Co2SbTe in P-6m2 by DFT-r2SCAN -> first-step mass gain due to S uptake 8.7 %
modderite (cobalt monoarsenide) by DFT-r2SCAN -> first-step mass gain due to S uptake 24.0 %